Simulation summary

compound	space group	theory	result
C13H12ClNO2	P-1	r2SCAN+rVV10	C24 0.2 GPa; C25 -0.1 GPa; C26 -1.6 GPa; C34 1.0 GPa; C35 -3.7 GPa; C36 1.3 GPa
Mg8ZnN6	P63/mcm	r2SCAN	C11 233 GPa; C12 99.1 GPa; C13 50.2 GPa; C33 226 GPa; C44 82.9 GPa
Sr7Ni	C2/c	r2SCAN	C11 28.7 GPa; C12 5.3 GPa; C13 6.3 GPa; C22 25.2 GPa; C23 7.9 GPa; C33 25.0 GPa
rocksalt CaSe	Fm-3m	r2SCAN+rVV10	C11 123 GPa; C12 19.2 GPa; C44 29.8 GPa
Y5Ru2O12	C2/m	r2SCAN	C11 325 GPa; C12 96.4 GPa; C13 123 GPa; C22 315 GPa; C23 92.7 GPa; C33 287 GPa
Ag4ZnAl	Cmmm	r2SCAN	C44 65.6 GPa; C55 5.8 GPa; C66 65.9 GPa
Mg8In2Ga	Immm	r2SCAN	C44 24.6 GPa; C55 13.8 GPa; C66 29.2 GPa
V12IrSi3	Pmmm	r2SCAN	C11 355 GPa; C12 144 GPa; C13 153 GPa; C22 378 GPa; C23 133 GPa; C33 373 GPa